## CrTi2O5 (P-1), temperature: 600
Boltzmann equation in the hybrid HSE06 results
remark: without scattering by spins
mean phonon thermal conductivity at 600 K from Boltzmann transport with the HSE06 hybrid functional: 6.70 W m⁻¹ K⁻¹
phonon thermal conductivity κph in the direction where it is lowest, from the Boltzmann equation with HSE06 at 600 K: 6.10 W m⁻¹ K⁻¹
ratio of largest to smallest principal lattice thermal conductivity at 600 K from the phonon Boltzmann equation at the HSE06 level: 1.22